Computed values

the second transition state in the aqueous cleavage of the Ti-N bond of Ti(OOH)(OH)2-NHTi(OH)3 (a cluster model of titanium nitride in peroxide) by H3PO4 (3 further explicit waters, etchant at 1 mol/L, a path on which the metal first binds the new group; at this point: H transfer) was studied in B3LYP-D4/C-PCM, where its Ti(central)–N(leaving) bond length equals 2.172 angstrom and its imaginary frequency magnitude equals 639 cm⁻¹.

The reaction Mg-O + H2O → Mg-OH + H-O of one molecule with one Mg-O bond in amorphous-phase MgSiO$_{3}$ (minimum from a search over such bonds) was studied in rev-vdW-DF2 on r²SCAN+rVV10 geometries (remark: barely checked against measurements; a learned potential made the glass; probably about 0.2 eV too low, to judge by coupled cluster on molecules; the search is unsure in glasses with a metal; the molecule may have easier ways to react; the attacked bond doesn't fully break), where its reaction barrier measured from the free molecule and the empty glass equals -0.82 eV.

Within r²SCAN ΔSCF on r²SCAN+rVV10 geometries, a surface Cu atom (bonded to H and 9 Cu; level with the adsorbate-free surface's top heavy atom; one of 3 alike) beside reacted HI (split into I (on Cu) and H (on Cu)) on bare (111)-oriented copper surface (θ = 1.14 nm⁻²) (remark: its lab check passed, but had no case like this; other products may be lower) is found to have a Cu 2p3/2 core-level binding energy (CLBE, Fermi-level reference, aligned to one measured peak) of 932.69 eV, a Cu 2p3/2 core-level shift with respect to the substrate line of -0.11 eV, an initial-state Cu 2p3/2 chemical shift referenced to the substrate signal of -0.14 eV and a final-state term of ΔE$_{B}$(Cu 2p3/2) relative to the substrate peak of 0.03 eV.

Within r²SCAN ΔSCF on r²SCAN+rVV10 geometries, a C atom (bonded to O and 2 C) of intact adsorbed hexafluoroacetylacetone (enol) on bare amorphous InGaZnO$_{4}$ substrate (θ = 0.86 nm⁻²) (remark: not checked against measurements; one small patch, and a learned potential made the glass; at best metastable, as a reacted form is lower; a bond of the surface opens) is found to have a C 1s binding energy shift relative to C bonded to O and 2 C in gas-phase Hhfac (heavy-atom neighbors at 1.23, 1.43 and 1.54 Å) of -1.67 eV, an initial-state part of the C 1s shift (relative to C bonded to O and 2 C in gaseous Hhfac, 1.23, 1.43 and 1.54 Å from its heavy neighbours) of -0.43 eV and a final-state (screening) part of the C 1s shift (relative to C bonded to O and 2 C in gaseous Hhfac, 1.23, 1.43 and 1.54 Å from its heavy neighbours) of -1.24 eV.

gaseous ZrH2F (name: fluorodihydridozirconium) was studied in B2GP-PLYP-D3(BJ)//ωB97X-D3(BJ) (remark: not checked against measurements; spin-contaminated), where its EA_v equals 0.49 eV.

A Zn atom (bonded to 5 O at 2.00 to 2.17 Å) in amorphous ternary oxide containing indium and zinc in a mole ratio of 1 to 3 (non-defective cell, melt-quench realization 3) was studied in r²SCAN with semicore states (remark: such values missed their lab check; a learned potential made the glass), where its zinc-67 quadrupolar coupling C_Q equals -4.4 MHz.

Within r²SCAN + defect scattering theory, O$_{i}$ in MoSi$_{2}$ in I4/mmm (remark: not checked against measurements; only the initial slope, as a whole at.% may add far less) is found to have an average residual resistivity per at.% over crystal directions, dilute limit of 43.7 μΩ cm per at.%, an a-axis residual resistivity per atomic percent in the dilute limit of 29.3 μΩ cm per at.% and an out-of-plane (c-axis) residual resistivity per at.%, dilute limit of 72.7 μΩ cm per at.%.

Within RPBE, W_2 on TiN(111) with the next N plane completely substituted by O (lowest-lying isomer found, unreacted with the support) (remark: the same calculation in r2SCAN+rVV10 missed its lab check; rests on an intact structure that is metastable against reacting with the surface; an idealized termination) is found to have an E$_{b}$/n relative to isolated adatoms (positive = attractive) of 0.07 eV, a single-atom removal energy, referenced to an isolated adatom on the surface of 0.14 eV, an energy per atom above the bulk-metal reference of 4.06 eV and a cohesive energy per atom of the adsorbed cluster, including its bonding to the surface, vs. free atoms (positive = bound) of 3.60 eV.

Within r2SCAN, Si on N's site next to a vacancy of N in β-Si3N4 in P63/m (charge +2, C1 symmetry, atom: the defect's Si, with 1 N and 3 Si as neighbours) is found to have a highest local vibrational mode (LVM) frequency with only this atom allowed to move of 548 cm⁻¹, a single-atom vibrational frequency along the axis of intermediate stiffness with all other atoms frozen of 539 cm⁻¹ and an Einstein-oscillator wavenumber ν̃_E for one atom vibrating along its axis of smallest force constant in an otherwise rigid lattice of 364 cm⁻¹.

Within LAK ΔSCF on r²SCAN geometries, an In atom (with a share of the trapped electrons; neighbours O at 2.05, 2.18 and 2.22 Å; nearest metal In at 2.95 Å; 3.88 Å from the defect) at interstitial H (charge -1; as a hydroxyl; nearest metals In at 2.6 Å, In at 2.6 Å, Zn at 2.7 Å, In at 2.7 Å and In at 2.9 Å) in amorphous ternary oxide containing indium and zinc in a mole ratio of 1 to 1 (remark: not checked against measurements; a learned potential made the glass; it may ionize in a larger cell; metals trap two of the electrons, and in HSE06 such forms are almost never as stable as charge +1; without the cell's charged background, about 0.2 eV higher per unit of positive charge) is found to have an In 3d core-level shift (CLS) from the mean In binding energy in the pristine film of -0.21 eV.

Within RPBE, a single Cu atom adsorbed on W(110) at a biaxial strain of −3% (remark: not checked against measurements) is found to have a lowest hopping diffusion barrier of 0.245 eV.

Within ωB97X-D3(BJ), the product complex of the gas-phase protolysis Cu(acac)2 + HI → Cu(acac)I + Hacac (doublet; Hacac: acetylacetone (enol), acac: acetylacetonate) is found to have a copper–oxygen distance for the bond that the reaction cleaves of 2.02 angstrom, a MBO of the Cu–O bond that breaks in the reaction of 0.36, a hydrogen–iodine distance for the bond that the reaction cleaves of 4.22 angstrom, a MBO of the H–I bond that breaks in the reaction of 0.00, a distance between the Cu and I atoms that become bonded in the reaction of 2.52 angstrom and a MBO(Cu–I) for the bond formed during the reaction of 0.90.

Within r2SCAN, P42/nmc-phase Hf$_{0.5}$Zr$_{0.5}$O$_{2}$ (tetragonal) (epitaxial constraint: polar phase (101), biaxial strain 0%, orientation of lowest energy for this phase, 1 SQS, Hf$_{16}$Zr$_{16}$O$_{64}$) (remark: not checked against measurements) is found to have a pseudocubic short-axis length of 5.051 angstrom, a pseudocubic lattice parameter b$_{pc}$, with a$_{pc}$ ≤ b$_{pc}$ ≤ c$_{pc}$ of 5.083 angstrom and a largest of the three pseudocubic cell lengths of 5.221 angstrom.

interstitial H near the interface of pseudomorphic Si on Si0.75Ge0.25(001) (8.2 Å into the Si0.75Ge0.25 from interface 1, bonded to 2 Si at charge +1, bonded to 1 Si at charge -1) was studied in HSE06 (remark: one site in one model; a metastable level; this method missed its lab check), where its Fermi energy relative to the Si VBM at which charge states 0 and -1 are equally stable equals 0.46 eV and its E$_{c}$ − E(0/-1), Si equals 0.52 eV.

Within harmonic transition-state theory on RPBE//rev-vdW-DF2, the reaction SiCl* → Cl* + Si* on Ni-terminated δ-Ni2Si(100) (axes b < a < c) (remark: the surface itself rearranges; the saddle is mainly another motion than the bond's breaking) is found to have a log₁₀(k_−1/s⁻¹), reverse step, per site with θ = 1 for each reacting adsorbate, T = 300 °C of 8.5.

The H$_{i}$–Zr$_{Al}$ pair in corundum (Al$_{2}$O$_{3}$) (charge state 0, C3 symmetry) was studied in HSE06 at r²SCAN's lattice, where its H–Zr bond length at the defect equals 1.725 angstrom.

An unsupported Ø 0.98 nm nanowire with [111] axial orientation, made of Ta in Im$\bar{3}$m (periodic cell containing 12 atoms) was studied in r2SCAN, where its broken-bond fraction of the ideal bulk-truncated structure (bulk bonds ≤ 3.44 Å) equals 29 % and its proportion of under-coordinated atoms in the unrelaxed, as-cut geometry equals 75 %.

Within RPBE//rev-vdW-DF2, the reaction CH3NHCH2* → CH3NHCH* + H* on Ru(10-11) is found to have an E$_{a}$ from the adsorbed reactant of 0.38 eV.

Within r²SCAN+rVV10, GeO$_{2}$ in the rutile structure (sp. gr. P42/mnm, zero applied stress) (remark: not checked against measurements) is found to have a mean Ge–X distance (X = bonded atom) of 1.887 angstrom, a smallest nearest-neighbor distance around Ge of 1.879 angstrom, an effective CN of Ge atoms of 6, a Δr$_{max}$(Ge) from the ideal site of 0.00 angstrom and a Δr$_{max}$(O) from the ideal site of 0.00 angstrom.

Cu$_{Si}$ in sinoite (Si$_{2}$N$_{2}$O) (charge -1, spin 1, about C1 symmetry, nucleus: N with 2 Si at 1.69 Å and 1 Cu at 1.89 Å, 1.89 Å from the atom with the most spin) was studied in HSE06, where its ¹⁴N isotropic hyperfine coupling constant equals 22.5 MHz, its nitrogen-14 anisotropic hyperfine parameter (A∥ − a)/2 equals 6.36 MHz, its ¹⁴N nuclear quadrupole coupling constant equals -2.12 MHz, its asymmetry of the EFG tensor equals 0.75, its site spin magnetisation (Voronoi-cell integration) equals 0.312 electrons and its s-orbital spin population in the atom's PAW sphere equals 0.019 electrons.

Within HSE06, O interstitial in amorphous In-Ga-O (In:Ga = 1:5) (site relaxing to a peroxide at q = 0, d(O–Ga) = 1.89 Å and d(O–In) = 2.19 Å on the first O, d(O–Ga) = 1.92, 1.99 Å on the second) (remark: a learned potential made the glass; not checked against measurements, and a related check on crystals missed; one site in one model) is found to have a (0/2-) defect level above the top of the valence band of 1.67 eV.

the gas-phase reaction Zn(NEtMe)2 + HF → ZnF(NEtMe) + HNEtMe was studied in CCSD(T)//PBE0-D3(BJ) (remark: not checked against measurements), where its reaction enthalpy ΔH$_{r}$ at T = 298 K equals -40.5 kJ mol⁻¹.

the gas-phase dissociative ionization e⁻ + InMe2Ph → InMe2⁺ + Ph + 2 e⁻ was studied in B2GP-PLYP-D3(BJ)//ωB97X-D3(BJ) (remark: not checked against measurements), where its 0 K thermochemical threshold energy equals 9.04 eV.

Within ωB97M-V//ωB97X-D3(BJ), the gas-phase dissociation As(O)H2⁺ → As(O)H + H⁺ (remark: not checked against measurements) is found to have a dissociation energy (T = 0 K) of 5.96 eV.

the gas-phase dissociative ionization e⁻ + SbH2(iPr) → SbH(iPr) + H⁺ + 2 e⁻ was studied in r²SCAN-D4//ωB97X-D3(BJ) (remark: not checked against measurements), where its 0 K thermochemical threshold energy equals 16.33 eV.

Within optB88-vdW//rev-vdW-DF2, NO* → N* + O* on Ir(211) (remark: the same calculation in rev-vdW-DF2 missed its lab check; a much lower path may exist; no saddle was found on the path) is found to have a barrier along the proposed path, relative to the adsorbed reactant of 1.10 eV.

Ir(CH2CHCH2)(CO) adsorbed on Si-terminated IrSi(011) (axes b < a < c) was studied in r²SCAN+rVV10//rev-vdW-DF2 (remark: the same calculation in rev-vdW-DF2 missed its lab check), where its formation energy w.r.t. Ir(s) + CH$_{4}$(g) + H$_{2}$O(g) + H$_{2}$(g) equals 3.68 eV.

Within optB88-vdW//rev-vdW-DF2, Al(Me-amd) adsorbed on Rh(111) (Me-amd: N,N'-dimethylacetamidinate) (remark: the same calculation in rev-vdW-DF2 missed its lab check) is found to have a formation energy w.r.t. Al(s) + CH$_{4}$(g) + NH$_{3}$(g) + H$_{2}$(g) of 1.08 eV.

Within r2SCAN, an O atom (bonded to 2 Ga and 2 Zn; 2.91 Å from the defect) at an O vacancy (charge 0; the missing O was bonded to 1 Ga and 3 Zn; nearest metals Zn at 1.4 Å, Ga at 1.6 Å, Zn at 2.0 Å, Zn at 2.0 Å and Ga at 3.1 Å) in amorphous oxide with a metal composition of In:Ga:Zn = 1:3:2 (remark: not checked against measurements; a learned potential made the glass; with the core hole its sign may differ) is found to have an O 1s BE shift (initial state only) vs. mean O BE of the defect-free film of 0.12 eV and an O 1s binding energy shift in the initial-state approximation, relative to the same atom without the defect of 0.07 eV.

the gas-phase ligand exchange TiBr4 + Si2H6 → TiHBr3 + SiH3SiH2Br was studied in PW6B95-D3(BJ)//ωB97X-D3(BJ) (remark: not checked against measurements), where its enthalpy change of the reaction at 298 K equals 93.2 kJ mol⁻¹.

Within RPBE, N_i at the (113) twin in C54 TiSi$_{2}$ (areal solute density 1/0.72 nm⁻², indices referred to a cell with a < b < c) (remark: not checked against measurements; the fracture surfaces are metastable) is found to have a Rice-Wang change in work of separation per solute atom, solute at its most stable site on either fracture surface (negative if embrittling) of -0.61 eV.

Within B3LYP-D4/C-PCM, the second transition state (TS2) in the mechanism by which H$_{3}$PO$_{4}$ cleaves the Si–O bond of Si(OSiH$_{3}$)$_{2}$F-OSiH$_{3}$ (a cluster representing SiO$_{2}$) in water (3 further explicit waters, etchant at 1 mol/L, associative path; at this point: H transfer) is found to have a Si(central)–O(leaving) bond length of 1.840 angstrom and an imaginary frequency magnitude of 582 cm⁻¹.